{"compound": "ReSSe", "space_group": "P-6m2, No. 187", "method": "PBE+D3(BJ)", "ΔH_f [eV atom⁻¹]": -0.2}
{"compound": "TiTaNb2Co8", "space_group": "R3m, No. 160", "method": "MACE-MPA-0 (machine-learned potential)", "ΔH_f [eV atom⁻¹]": -0.2}
{"compound": "Ti2PdZn", "space_group": "P4/mmm, No. 123", "method": "vdW-DF", "remark": "doubtful: it includes the strain energy of another functional's geometry", "ΔH_f [eV atom⁻¹]": -0.3}
{"compound": "Sn2Bi2Se5", "space_group": "Cm, No. 8", "method": "r²SCAN", "ΔH_f [eV atom⁻¹]": -0.4}
{"compound": "AgLiClBr", "space_group": "P3m1, No. 156", "method": "PBE", "remark": "doubtful: it includes the strain energy of another functional's geometry", "ΔH_f [eV atom⁻¹]": -1.2}
{"compound": "HfIrSi2", "space_group": "Pmma", "method": "PBE", "ΔH_f [eV atom⁻¹]": -0.5}
{"compound": "NaPbSi", "space_group": "P6_3/mmc, No. 194", "method": "PET-MAD-S 1.6 (machine-learned potential)", "ΔH_f [eV atom⁻¹]": 0.1}
{"compound": "Hf3NbC2N2", "space_group": "Cm, No. 8", "method": "PBE", "ΔH_f [eV atom⁻¹]": -1.3}